Simulation summary

Within HISS, the Ba-Ir-In compound BaIrIn4 (Pmma, #51) is found to have an electronic density of states near the Fermi level (within about 0.4 eV) of 0.286 states/eV per atom.
Within DFT-LDA, Ta6PtSn (Pm-3) is found to have an electronic density of states near the Fermi level (within about 0.4 eV) of 1.125 states/eV per atom.